Q: What does PBE (216 sites) and PyCCE give for NV⁻ in diamond at (−1.8, −1.8, −1.8)% strain, 1.1% ¹³C?
A: The Fermi contact interaction for carbon-13 at C1 is 130 MHz, the mean number of nuclear memory spins per centre is 0.376, the T2* (Ramsey) is 1.42 µs and the Hahn-echo decay time is 0.854 ms.